Calculated properties

amorphous InGaZnO4 (cooled at 3 K/ps), Ga atom (with a share of the trapped electrons; neighbours O at 1.84, 1.89 and 1.99 Å; nearest metal In at 2.81 Å; 1.64 Å from the defect) at an O vacancy (charge 0; the missing O was bonded to 2 In and 1 Ga; nearest metals Ga at 1.6 Å, In at 1.8 Å, In at 2.4 Å, Ga at 3.3 Å and Zn at 3.4 Å) by HSE06 on r2SCAN geometries (remark: such values missed their lab check; a learned potential made the glass) -> quadrupole coupling C_Q of ⁷¹Ga 18.5 MHz, field-gradient asymmetry η 0.55
the reaction MoHCp(CO)2* → MoHCp(CO)* + CO* on Mo(110) by harmonic transition-state theory on RPBE//rev-vdW-DF2 -> log10 of the forward rate constant in s⁻¹ (200 °C) 8.8, log10 of the forward rate constant in s⁻¹ (300 °C) 9.5, log10 of the forward rate constant in s⁻¹ (400 °C) 10.1, log10 of the backward rate constant in s⁻¹ (300 °C, per site at unit coverages) 8.6